{"formula": "LaB2C", "sg": "Pbam", "xc": "r²SCAN", "volume-normalized absorption cross section of a small nanosphere in water (400–700 nm) [μm²/μm³]": 19, "volume-normalized absorption cross section of a small nanosphere in water (700–1350 nm) [μm²/μm³]": 7.9}
{"formula": "tetragonal ZnAu2Sc2", "sg": "P4/mbm", "xc": "r²SCAN", "volume-normalized absorption cross section of a small nanosphere in water (400–700 nm) [μm²/μm³]": 22, "volume-normalized absorption cross section of a small nanosphere in water (700–1350 nm) [μm²/μm³]": 5.5}